Relaxed structures from a DFT study of these cases:
- H in place of one W atom 1.2 Å below the Si-terminated tetragonal WSi2(112) surface; H sits at the side of the vacancy
- H in place of one W atom 3.1 Å below the Si-terminated tetragonal WSi2(112) surface; H sits at the side of the vacancy
- H in place of one W atom 5.1 Å below the Si-terminated tetragonal WSi2(112) surface; H sits at the side of the vacancy

They can include metastable forms, forms that only their symmetry keeps from distorting, and reference structures, such as a clean host or a free molecule. Many lattices were held, and may come from another functional. Learned potentials proposed many of the starting structures, and made any amorphous part.

A slab (1 H, 48 Si and 19 W atoms), relaxed in rev-vdW-DF2 with the first 20 atoms held:
68
Lattice="9.1245 0 0 -4.5622 9.0855 0 0 0 24" pbc="T T F"
Si 2.281 3.577 5.5
Si 6.843 3.577 5.5
Si -2.281 8.12 5.5
Si 2.281 8.12 5.5
Si 0 2.423 6.17
Si 4.562 2.423 6.17
Si 0 6.966 6.17
Si 4.562 6.966 6.17
W 2.281 1.302 6.821
W 6.843 1.302 6.821
W -2.281 5.844 6.821
W 2.281 5.844 6.821
Si 0 0.18 7.473
Si 4.562 0.18 7.473
Si 0 4.723 7.473
Si 4.562 4.723 7.473
Si 2.281 3.569 8.143
Si 6.843 3.569 8.143
Si -2.281 8.111 8.143
Si 2.281 8.111 8.143
W -0.005 2.435 8.817
W 4.567 2.436 8.81
W 0.004 6.982 8.808
W 4.559 6.983 8.812
Si 2.277 1.303 9.419
Si 6.842 1.296 9.42
Si -2.28 5.846 9.415
Si 2.281 5.845 9.442
Si 0.001 0.154 10.116
Si 4.557 0.153 10.103
Si 0.009 4.7 10.108
Si 4.557 4.7 10.111
W 2.283 3.562 10.763
W 6.844 3.572 10.778
W -2.283 8.113 10.762
W 2.278 8.097 10.805
Si 4.556 2.43 11.432
Si 0.006 6.976 11.442
Si 4.56 6.977 11.434
Si 0.002 2.437 11.456
Si 2.265 1.313 12.111
Si 6.846 1.29 12.098
Si -2.275 5.849 12.097
Si 2.284 5.837 12.171
W -0.016 0.147 12.747
W 4.566 0.168 12.707
W -0.005 4.712 12.723
W 4.576 4.703 12.741
Si -2.232 8.095 13.346
Si 2.278 3.638 13.359
Si 6.835 3.55 13.354
Si 2.259 8.107 13.422
Si 4.557 2.412 14.096
Si 4.592 6.954 14.126
Si 0.012 2.459 14.194
Si 0.003 6.942 14.186
W 2.268 1.255 14.65
W 6.833 1.277 14.643
W -2.251 5.778 14.655
Si 4.525 0.287 15.342
Si -0.074 0.226 15.411
Si 0.159 4.748 15.353
Si 4.494 4.825 15.363
H 3.751 6.281 15.58
Si 2.348 3.519 15.788
Si 7.125 3.462 15.801
Si -2.633 7.987 15.792
Si 1.794 7.844 15.883

A slab (1 H, 48 Si and 19 W atoms), relaxed in rev-vdW-DF2 with the first 20 atoms held:
68
Lattice="9.1245 0 0 -4.5622 9.0855 0 0 0 24" pbc="T T F"
Si 2.281 3.577 5.5
Si 6.843 3.577 5.5
Si -2.281 8.12 5.5
Si 2.281 8.12 5.5
Si 0 2.423 6.17
Si 4.562 2.423 6.17
Si 0 6.966 6.17
Si 4.562 6.966 6.17
W 2.281 1.302 6.821
W 6.843 1.302 6.821
W -2.281 5.844 6.821
W 2.281 5.844 6.821
Si 0 0.18 7.473
Si 4.562 0.18 7.473
Si 0 4.723 7.473
Si 4.562 4.723 7.473
Si 2.281 3.569 8.143
Si 6.843 3.569 8.143
Si -2.281 8.111 8.143
Si 2.281 8.111 8.143
W -0.005 2.438 8.814
W 4.567 2.437 8.819
W 0.004 6.98 8.821
W 4.557 6.98 8.812
Si 2.281 1.304 9.417
Si 6.844 1.298 9.419
Si -2.283 5.846 9.415
Si 2.281 5.844 9.441
Si 0.003 0.157 10.104
Si 4.561 0.154 10.106
Si 0.004 4.698 10.124
Si 4.557 4.699 10.11
W 2.273 3.562 10.773
W 6.854 3.578 10.783
W -2.281 8.11 10.755
W 2.282 8.093 10.801
Si 0.002 2.444 11.445
Si -0.002 6.982 11.446
Si 4.558 6.975 11.442
Si 4.557 2.44 11.451
Si 2.288 1.307 12.108
Si 6.847 1.299 12.095
Si -2.288 5.843 12.092
Si 2.281 5.828 12.147
W -0.007 0.168 12.701
W 4.569 0.159 12.72
W 4.566 4.701 12.73
W 0.012 4.735 12.816
Si -2.312 8.081 13.337
Si 6.825 3.547 13.368
Si 2.297 3.637 13.359
Si 2.285 8.127 13.381
Si 0.036 2.401 14.136
Si -0.088 7.001 14.125
Si 4.564 2.402 14.204
Si 4.536 6.948 14.168
W 6.857 1.277 14.641
W -2.345 5.783 14.637
W 2.29 1.196 14.651
Si -0.017 0.216 15.331
Si 4.672 0.095 15.354
Si 4.495 4.693 15.35
Si 0.088 4.705 15.491
Si 2.31 3.45 15.777
Si 6.994 3.482 15.834
Si 2.595 7.752 15.795
Si -2.14 7.993 15.821
H 0.415 5.825 16.452

A slab (1 H, 48 Si and 19 W atoms), relaxed in rev-vdW-DF2 with the first 20 atoms held:
68
Lattice="9.1245 0 0 -4.5622 9.0855 0 0 0 24" pbc="T T F"
Si 2.281 3.577 5.5
Si 6.843 3.577 5.5
Si -2.281 8.12 5.5
Si 2.281 8.12 5.5
Si 0 2.423 6.17
Si 4.562 2.423 6.17
Si 0 6.966 6.17
Si 4.562 6.966 6.17
W 2.281 1.302 6.821
W 6.843 1.302 6.821
W -2.281 5.844 6.821
W 2.281 5.844 6.821
Si 0 0.18 7.473
Si 4.562 0.18 7.473
Si 0 4.723 7.473
Si 4.562 4.723 7.473
Si 2.281 3.569 8.143
Si 6.843 3.569 8.143
Si -2.281 8.111 8.143
Si 2.281 8.111 8.143
W -0.004 2.437 8.815
W 4.566 2.438 8.817
W -0.003 6.981 8.81
W 4.564 6.982 8.808
Si 2.28 1.302 9.42
Si 6.842 1.297 9.42
Si -2.282 5.845 9.417
Si 2.279 5.847 9.441
Si 0.004 0.153 10.11
Si 4.56 0.153 10.109
Si 0.007 4.701 10.109
Si 4.558 4.7 10.108
W 2.285 3.56 10.763
W 6.844 3.567 10.78
W -2.28 8.116 10.775
W 2.28 8.107 10.769
Si 0.006 2.432 11.445
Si 0 6.976 11.446
Si 4.553 6.976 11.437
Si 4.556 2.434 11.457
Si 2.285 1.312 12.115
Si 6.849 1.288 12.103
Si -2.284 5.853 12.103
Si 2.277 5.837 12.169
W -0.017 0.144 12.747
W -0.015 4.7 12.718
W 4.575 4.71 12.721
W 4.587 0.148 12.75
Si 6.832 3.554 13.349
Si 2.287 3.638 13.357
Si -2.297 8.096 13.363
Si 2.259 8.092 13.351
Si 0.027 2.488 14.139
Si 4.589 2.434 14.199
Si 0.02 6.928 14.225
Si 4.542 6.933 14.186
W 2.301 1.278 14.65
W 6.864 1.27 14.665
W -2.301 5.785 14.663
Si 4.548 4.704 15.338
Si 4.647 0.171 15.389
Si 0.088 0.356 15.377
Si 0.183 4.832 15.373
Si 2.86 7.928 15.711
Si 7.035 3.493 15.81
Si 2.378 3.553 15.813
Si -2.01 8.02 15.819
H 2.477 7.38 17.06

A slab (1 H, 48 Si and 19 W atoms), relaxed in rev-vdW-DF2 with the first 20 atoms held:
68
Lattice="9.1245 0 0 -4.5622 9.0855 0 0 0 24" pbc="T T F"
Si 2.281 3.577 5.5
Si 6.843 3.577 5.5
Si -2.281 8.12 5.5
Si 2.281 8.12 5.5
Si 0 2.423 6.17
Si 4.562 2.423 6.17
Si 0 6.966 6.17
Si 4.562 6.966 6.17
W 2.281 1.302 6.821
W 6.843 1.302 6.821
W -2.281 5.844 6.821
W 2.281 5.844 6.821
Si 0 0.18 7.473
Si 4.562 0.18 7.473
Si 0 4.723 7.473
Si 4.562 4.723 7.473
Si 2.281 3.569 8.143
Si 6.843 3.569 8.143
Si -2.281 8.111 8.143
Si 2.281 8.111 8.143
W 0 2.427 8.801
W 4.562 2.449 8.849
W -0.001 6.973 8.84
W 4.562 6.986 8.828
Si 2.269 1.299 9.422
Si 6.855 1.299 9.421
Si -2.284 5.839 9.418
Si 2.282 5.839 9.419
Si 0 0.172 10.127
Si 4.564 0.19 10.1
Si 0.001 4.649 10.103
Si 4.562 4.714 10.127
W 2.268 3.571 10.778
W 6.857 3.571 10.777
W -2.281 8.095 10.78
W 2.281 8.095 10.78
Si -0.001 7.11 11.394
Si 4.561 2.446 11.488
Si 0 2.509 11.478
Si 4.562 6.987 11.469
Si 2.283 1.29 12.102
Si 6.843 1.29 12.102
Si -2.306 5.804 12.11
Si 2.308 5.802 12.11
H -0.009 5.767 12.157
W 4.563 0.147 12.733
W 0.002 0.196 12.729
W 4.564 4.7 12.739
Si 2.269 3.579 13.331
Si 6.848 3.58 13.323
Si -2.258 8.082 13.374
Si 2.259 8.08 13.369
Si 4.565 2.489 14.233
Si 4.563 6.989 14.185
Si 0.006 2.34 14.367
Si -0.001 7.133 14.433
W -2.297 5.809 14.643
W 2.298 5.808 14.644
W 2.297 1.27 14.651
W 6.83 1.269 14.65
Si 0.013 4.687 14.806
Si 0.005 0.11 15.342
Si 4.563 0.242 15.381
Si 4.574 4.728 15.365
Si 6.897 3.525 15.839
Si 2.369 3.518 15.865
Si -2.301 8.039 15.934
Si 2.299 8.038 15.92

A slab (1 H, 48 Si and 19 W atoms), relaxed in rev-vdW-DF2 with the first 20 atoms held:
68
Lattice="9.1245 0 0 -4.5622 9.0855 0 0 0 24" pbc="T T F"
Si 2.281 3.577 5.5
Si 6.843 3.577 5.5
Si -2.281 8.12 5.5
Si 2.281 8.12 5.5
Si 0 2.423 6.17
Si 4.562 2.423 6.17
Si 0 6.966 6.17
Si 4.562 6.966 6.17
W 2.281 1.302 6.821
W 6.843 1.302 6.821
W -2.281 5.844 6.821
W 2.281 5.844 6.821
Si 0 0.18 7.473
Si 4.562 0.18 7.473
Si 0 4.723 7.473
Si 4.562 4.723 7.473
Si 2.281 3.569 8.143
Si 6.843 3.569 8.143
Si -2.281 8.111 8.143
Si 2.281 8.111 8.143
W 0 2.436 8.806
W 4.562 2.439 8.844
W -0.001 6.981 8.812
W 4.563 6.985 8.812
Si 2.271 1.294 9.415
Si 6.853 1.298 9.418
Si -2.283 5.836 9.409
Si 2.28 5.835 9.386
Si 4.566 0.139 10.115
Si -0.004 0.171 10.118
Si 4.572 4.71 10.117
Si 0.003 4.713 10.218
W 2.272 3.562 10.772
W 6.849 3.566 10.777
W -2.284 8.098 10.769
W 2.284 8.093 10.77
Si -0.009 6.984 11.444
Si 4.566 2.43 11.47
Si 0.002 2.494 11.467
Si 4.596 6.986 11.459
Si 2.318 5.82 11.995
Si 2.276 1.266 12.084
Si 6.835 1.287 12.096
Si -2.172 5.789 12.113
W 4.556 0.132 12.727
W -0.007 0.19 12.728
W 4.547 4.703 12.735
Si 2.392 3.484 13.318
Si 6.847 3.569 13.337
H 1.141 5.4 13.271
Si -2.29 8.078 13.363
Si 2.268 8.091 13.366
Si 4.558 2.456 14.228
Si 4.551 6.98 14.175
Si -0.028 2.333 14.361
Si -0.041 7.118 14.396
W 2.29 1.246 14.647
W 6.814 1.255 14.647
W -2.31 5.797 14.642
W 2.244 5.796 14.595
Si -0.102 4.661 15.001
Si -0.032 0.097 15.349
Si 4.554 0.21 15.375
Si 4.515 4.736 15.356
Si 2.002 3.504 15.813
Si 6.618 3.483 15.881
Si -2.311 8.032 15.928
Si 2.22 8.002 15.945

A slab (1 H, 48 Si and 19 W atoms), relaxed in rev-vdW-DF2 with the first 20 atoms held:
68
Lattice="9.1245 0 0 -4.5622 9.0855 0 0 0 24" pbc="T T F"
Si 2.281 3.577 5.5
Si 6.843 3.577 5.5
Si -2.281 8.12 5.5
Si 2.281 8.12 5.5
Si 0 2.423 6.17
Si 4.562 2.423 6.17
Si 0 6.966 6.17
Si 4.562 6.966 6.17
W 2.281 1.302 6.821
W 6.843 1.302 6.821
W -2.281 5.844 6.821
W 2.281 5.844 6.821
Si 0 0.18 7.473
Si 4.562 0.18 7.473
Si 0 4.723 7.473
Si 4.562 4.723 7.473
Si 2.281 3.569 8.143
Si 6.843 3.569 8.143
Si -2.281 8.111 8.143
Si 2.281 8.111 8.143
W -0.004 2.417 8.829
W 4.565 2.417 8.831
W 0.004 6.981 8.811
W 4.557 6.981 8.811
Si 2.28 1.29 9.416
Si 6.843 1.418 9.351
Si -2.281 5.849 9.44
Si 2.282 5.905 9.431
Si 0.041 0.116 10.132
Si 4.521 0.117 10.133
H 6.843 0.07 10.119
Si 0.007 4.706 10.11
Si 4.555 4.705 10.108
W 2.281 3.579 10.748
W 6.842 3.55 10.768
W -2.282 8.104 10.76
Si 0.087 7.031 11.433
Si 4.479 7.03 11.432
Si -0.006 2.432 11.464
Si 4.569 2.433 11.466
Si 2.281 1.288 12.071
Si 2.281 5.821 12.1
Si -2.281 5.851 12.102
Si 6.843 1.3 12.169
W -0.005 0.162 12.729
W 4.566 0.163 12.729
W 0.005 4.715 12.724
W 4.558 4.714 12.723
Si 2.282 8.078 13.151
Si 2.282 3.551 13.321
Si 6.845 3.559 13.346
Si -2.279 8.075 13.336
Si -0.011 2.475 14.254
Si 4.562 2.478 14.253
Si -0.016 6.995 14.261
Si 4.551 6.998 14.266
W 2.284 1.258 14.621
W 6.846 1.28 14.69
W -2.28 5.795 14.671
W 2.285 5.785 14.652
Si -0.037 0.181 15.355
Si 4.536 0.188 15.357
Si -0.013 4.715 15.359
Si 4.536 4.71 15.36
Si 2.099 8.004 15.711
Si 2.163 3.466 15.83
Si 6.723 3.48 15.852
Si -2.473 8.021 15.855

A slab (1 H, 48 Si and 19 W atoms), relaxed in rev-vdW-DF2 with the first 20 atoms held:
68
Lattice="9.1245 0 0 -4.5622 9.0855 0 0 0 24" pbc="T T F"
Si 2.281 3.577 5.5
Si 6.843 3.577 5.5
Si -2.281 8.12 5.5
Si 2.281 8.12 5.5
Si 0 2.423 6.17
Si 4.562 2.423 6.17
Si 0 6.966 6.17
Si 4.562 6.966 6.17
W 2.281 1.302 6.821
W 6.843 1.302 6.821
W -2.281 5.844 6.821
W 2.281 5.844 6.821
Si 0 0.18 7.473
Si 4.562 0.18 7.473
Si 0 4.723 7.473
Si 4.562 4.723 7.473
Si 2.281 3.569 8.143
Si 6.843 3.569 8.143
Si -2.281 8.111 8.143
Si 2.281 8.111 8.143
W -0.006 2.429 8.813
W 4.568 2.429 8.814
W 0.003 6.978 8.802
W 4.559 6.979 8.803
Si 2.28 1.281 9.409
Si 6.844 1.304 9.41
Si -2.282 5.848 9.427
Si 2.282 5.868 9.366
Si 4.673 0.105 10.128
Si 9.014 0.104 10.129
Si 0.013 4.713 10.099
Si 4.55 4.713 10.098
W 2.282 3.59 10.748
W -2.281 8.115 10.75
W 6.843 3.564 10.75
H 2.279 7.028 11.326
Si -0.045 7.027 11.434
Si 4.609 7.026 11.433
Si -0.001 2.44 11.451
Si 4.565 2.44 11.452
Si 6.844 1.24 12.059
Si 2.281 1.282 12.057
Si -2.28 5.841 12.094
Si 2.282 5.716 12.16
W -0.004 0.161 12.721
W 4.568 0.162 12.72
W 0.006 4.72 12.712
W 4.558 4.72 12.713
Si 6.847 3.534 13.317
Si -2.278 8.08 13.337
Si 2.28 8.129 13.319
Si 2.282 3.514 13.365
Si -0.009 2.47 14.238
Si 4.563 2.471 14.239
Si -0.01 7.004 14.268
Si 4.562 7.005 14.263
W 2.284 1.252 14.623
W 2.284 5.816 14.639
W 6.847 1.29 14.658
W -2.279 5.795 14.659
Si -0.027 0.176 15.346
Si 4.55 0.177 15.345
Si -0.006 4.713 15.347
Si 4.53 4.711 15.349
Si 6.717 3.482 15.84
Si 2.164 8.03 15.838
Si 2.161 3.473 15.89
Si -2.414 8.019 15.863
